Simulation summary

Cl on the Si site at the (111) twin boundary in MnP-type NiSi, boundary loaded with 0.88 solute atoms per nm²; r2SCAN (remark: not checked against measurements); segregation energy from the same sort of site in bulk NiSi (negative if bound) (most stable site): -0.67 eV